{"compound": "fluorinated bixbyite In2O3(111), with 3.4 F per nm²", "system": "reaction In* + 3 F* + 3 CH3OH(g) → In vacancy + In(OCH3)3(g) + 3 HF(g) at a top In atom (originally bonded to 3 O and 3 F), 1.78 nm² cell", "method": "RPBE//r2SCAN+rVV10", "remark": "r2SCAN+rVV10 missed its lab check on which materials etch", "net reaction energy per atom removed [eV]": 5.04}
{"compound": "HfF₄(100) with one added HfF₄ unit", "system": "reaction Hf* + 4 F* + CH4(g) → HfF3(CH3)(g) + HF(g) at the added Hf atom (originally bonded to 6 F), periodic surface cell, 1.52 nm² in area", "method": "HSE06-D3(BJ)//r2SCAN+rVV10", "remark": "r2SCAN+rVV10 missed its lab check on which materials etch", "net reaction energy per atom removed [eV]": 3.84}
{"compound": "YF₃(010)", "system": "reaction Y* + 3 F* + 3 CH4(g) → Y vacancy + Y(CH3)3(g) + 3 HF(g) at a top Y atom (originally bonded to 8 F), periodic surface cell, 1.66 nm² in area", "method": "ωB97M-V//r2SCAN+rVV10", "remark": "r2SCAN+rVV10 missed its lab check on which materials etch", "net reaction energy per atom removed [eV]": 14.85}
{"compound": "amorphous AlF3", "system": "reaction Al* + 3 F* + 3 SiH4(g) → Al vacancy + AlH3(g) + 3 SiH3F(g) at a top Al atom (originally bonded to 5 F), 1.39 nm² cell", "method": "HSE06-D3(BJ)//r2SCAN+rVV10", "remark": "r2SCAN+rVV10 missed its lab check on which materials etch; one site of one small amorphous model", "net reaction energy per atom removed [eV]": 5.75}
{"compound": "solid CaF₂", "space_group": "Fm-3m", "system": "etch reaction CaF2(s) + CH3COOH(g) → CaF(CH3COO)(g) + HF(g)", "method": "rev-vdW-DF2//r2SCAN+rVV10", "remark": "only r2SCAN+rVV10 has a lab check's verdict", "net reaction energy per atom removed [eV]": 3.78}
{"compound": "solid NiCl₂", "space_group": "R-3m", "system": "etch reaction NiCl2(s) + TMEDA(g) → NiCl2(TMEDA)(g) (TMEDA = tetramethylethylenediamine)", "method": "r2SCAN+rVV10", "net reaction energy per atom removed [eV]": 0.12}
{"compound": "CoCl2(10-14)", "system": "reaction Co* + 2 Cl* + HCOOH(g) → Co vacancy + CoCl(HCOO)(g) + HCl(g) at a top Co atom (originally bonded to 5 Cl), 1.49 nm² cell", "method": "HSE06-D3(BJ)//r2SCAN+rVV10", "remark": "r2SCAN+rVV10 missed its lab check on which materials etch", "net reaction energy per atom removed [eV]": 3.27}
{"compound": "fluorinated β-Ga₂O₃(010) with 11.6 F/nm²", "system": "reaction Ga* + 3 F* + 2 CH3OH(g) → Ga vacancy + GaF(OCH3)2(g) + 2 HF(g) at a top Ga atom (originally bonded to 3 F and 2 O), periodic surface cell, 1.37 nm² in area", "method": "ωB97M-V//r2SCAN+rVV10", "remark": "r2SCAN+rVV10 missed its lab check on which materials etch; the surface is metastable, as it has a lower form", "net reaction energy per atom removed [eV]": 5.37}
{"compound": "fluorinated (0001)-oriented alpha-phase Al₂O₃, fluorine areal density 10.2×10¹⁴ cm⁻²", "system": "reaction Al* + 3 F* + 3 SiH4(g) → Al vacancy + AlH3(g) + 3 SiH3F(g) at a top Al atom (originally bonded to 3 F and 3 O), after surface restructuring, in a cell of 1.37 nm²", "method": "r2SCAN+rVV10", "remark": "this method missed its lab check on which materials etch; the starting site has a lower form; the surface has many rebuilt forms, and lower ones may exist", "net reaction energy per atom removed [eV]": 6.60}
{"compound": "HfF₄(100) with one added HfF₄ unit", "system": "reaction Hf* + 4 F* + 2 PMe3(g) → HfF4(PMe3)2(g) at the added Hf atom (originally bonded to 6 F), periodic surface cell, 1.52 nm² in area", "method": "rev-vdW-DF2//r2SCAN+rVV10", "remark": "not checked against measurements", "net reaction energy per atom removed [eV]": -0.12}
{"compound": "GaF₃(011̄2) with one added GaF₃ unit", "system": "reaction Ga* + 3 F* + 3 CH4(g) → Ga(CH3)3(g) + 3 HF(g) at the added Ga atom (originally bonded to 6 F), periodic surface cell, 2.01 nm² in area", "method": "ωB97M-V//r2SCAN+rVV10", "remark": "r2SCAN+rVV10 missed its lab check on which materials etch", "net reaction energy per atom removed [eV]": 5.61}
{"compound": "solid TiO₂", "space_group": "P42/mnm", "system": "etch reaction TiO2(s) + 4 Hhfac(g) → Ti(hfac)4(g) + 2 H2O(g)", "method": "rev-vdW-DF2//r2SCAN+rVV10", "remark": "only r2SCAN+rVV10 has a lab check's verdict", "net reaction energy per atom removed [eV]": 0.08}
{"compound": "solid ZnF₂", "space_group": "P42/mnm", "system": "etch reaction ZnF2(s) + H2(g) → ZnHF(g) + HF(g)", "method": "rev-vdW-DF2//r2SCAN+rVV10", "remark": "only r2SCAN+rVV10 has a lab check's verdict", "net reaction energy per atom removed [eV]": 2.39}
{"compound": "solid LaCl₃", "space_group": "P63/m", "system": "etch reaction LaCl3(s) + NH3(g) → LaCl3(NH3)(g)", "method": "rev-vdW-DF2//r2SCAN+rVV10", "remark": "only r2SCAN+rVV10 has a lab check's verdict", "net reaction energy per atom removed [eV]": 1.99}
{"compound": "Cl-covered monoclinic HfO₂(1̄11), 9.2 Cl atoms/nm²", "system": "reaction Hf* + 4 Cl* + 3 CH4(g) → Hf vacancy + HfCl(CH3)3(g) + 3 HCl(g) at a top Hf atom (originally bonded to 4 O and 3 Cl), periodic surface cell, 1.31 nm² in area", "method": "RPBE//r2SCAN+rVV10", "remark": "r2SCAN+rVV10 missed its lab check on which materials etch; includes the strain of a crowded layer; may include a rearrangement of the surface", "net reaction energy per atom removed [eV]": 3.92}
{"compound": "amorphous-phase AlOF", "system": "reaction Al* + 3 F* + Al(CH3)3(g) → Al vacancy + AlF2(CH3)(g) + AlF(CH3)2(g) at a top Al atom (originally bonded to 4 F and 2 O), after surface restructuring, in a cell of 1.39 nm²", "method": "r2SCAN+rVV10", "remark": "this method missed its lab check on which materials etch; one site of one small amorphous model", "net reaction energy per atom removed [eV]": 5.18}
{"compound": "solid InF₃", "space_group": "R-3c", "system": "etch reaction InF3(s) + 3 HBr(g) → InBr3(g) + 3 HF(g)", "method": "rev-vdW-DF2//r2SCAN+rVV10", "remark": "only r2SCAN+rVV10 has a lab check's verdict", "net reaction energy per atom removed [eV]": 0.54}
{"compound": "fluorinated wurtzite ZnO(10-10), with 11.9 F per nm²", "system": "reaction Zn* + 2 F* + Hdmae(g) → Zn vacancy + ZnF(dmae)(g) + HF(g) (dmae = 2-dimethylaminoethoxide) at a top Zn atom (originally bonded to 4 F and 1 O), 1.34 nm² cell", "method": "r2SCAN+rVV10", "remark": "this method missed its lab check on which materials etch; the surface is metastable, as it has a lower form", "net reaction energy per atom removed [eV]": 2.41}
{"compound": "LiF(100)", "system": "reaction Li* + F* + Si(CH3)3(OCH3)(g) → Li vacancy + Li(OCH3)(g) + SiF(CH3)3(g) at a top Li atom (originally bonded to 5 F), periodic surface cell, 1.18 nm² in area", "method": "rev-vdW-DF2//r2SCAN+rVV10", "remark": "r2SCAN+rVV10 missed its lab check on which materials etch", "net reaction energy per atom removed [eV]": 3.99}
{"compound": "fluorinated (1̄11) surface of monoclinic ZrO₂ with 18.0 F atoms per nm²", "system": "reaction Zr* + 4 F* + 2 Ga(NMe2)3(g) → Zr vacancy + ZrF2(NMe2)2(g) + 2 GaF(NMe2)2(g) at a top Zr atom (originally bonded to already come out onto the surface, 6.4 Å from its site, and has 6 F), after surface restructuring, in a cell of 1.33 nm²", "method": "ωB97M-V//r2SCAN+rVV10", "remark": "r2SCAN+rVV10 missed its lab check on which materials etch; the surface has many rebuilt forms, and lower ones may exist; the surface is metastable, as it has a lower form", "net reaction energy per atom removed [eV]": 3.48}
{"compound": "ScF3(100) at its fivefold site", "system": "reaction Sc* + 3 F* + Zn(C2H5)2(g) → Sc vacancy + ScF2(C2H5)(g) + ZnF(C2H5)(g) at a top Sc atom (originally bonded to 5 F), 1.62 nm² cell", "method": "ωB97M-V//r2SCAN+rVV10", "remark": "r2SCAN+rVV10 missed its lab check on which materials etch; the vacancy's form may be peculiar to r2SCAN+rVV10", "net reaction energy per atom removed [eV]": 6.75}
{"compound": "FeCl₂(101̄4)", "system": "reaction Fe* + 2 Cl* + CO(g) → Fe vacancy + FeCl2(CO)(g) at a top Fe atom (originally bonded to 5 Cl), periodic surface cell, 1.50 nm² in area", "method": "HSE06-D3(BJ)//r2SCAN+rVV10", "remark": "not checked against measurements; includes a rearrangement of the surface; the vacancy's form may be peculiar to r2SCAN+rVV10", "net reaction energy per atom removed [eV]": 2.95}
{"compound": "δ-ZnCl2(100)", "system": "reaction Zn* + 2 Cl* + 2 CO(g) → Zn vacancy + ZnCl2(CO)2(g) at a top Zn atom (originally bonded to 4 Cl), 1.82 nm² cell", "method": "RPBE//r2SCAN+rVV10", "remark": "not checked against measurements", "net reaction energy per atom removed [eV]": 1.15}
{"compound": "MgCl₂(101̄4)", "system": "reaction Mg* + 2 Cl* + H2(g) → Mg vacancy + MgHCl(g) + HCl(g) at a top Mg atom (originally bonded to 5 Cl), periodic surface cell, 1.56 nm² in area", "method": "rev-vdW-DF2//r2SCAN+rVV10", "remark": "r2SCAN+rVV10 missed its lab check on which materials etch", "net reaction energy per atom removed [eV]": 4.81}